Compound; Symmetry; Theory; Result
WMoRhAl9; P312; MACE-MPA-0 (machine-learned potential); "elastic constant C44 74.04 GPa; Poisson's ratio (Hill average) 0.295; longitudinal speed of sound in a polycrystal 6.292 km/s; transverse speed of sound in a polycrystal 3.392 km/s; elastic Debye temperature 456.8 K"
tetragonal GaNiPd; P4/nmm, #129; PET-OMat-S (machine-learned potential); "elastic constant C44 32.21 GPa; Poisson's ratio (Hill average) 0.387"